First-principles data

Compound & Space group & Case & Method & Result \\
\hline
Fe$_2$CeB$_2$C & I4/mmm & spin polarization neglected & r2SCAN & ρ 7.16 g/cm^3; E$_{coh}$ 5.68 eV per atom; N(E$_F$) 0.909 per eV per atom \\
ZnMn$_2$P$_2$ & P4$_2$/nmc & - & r2SCAN & mean atomic volume 17.9 Å^3/atom \\